crystal  system  method  electron affinity [eV]
SrH2S2  two-dimensional structure  HSE06+D3  1.11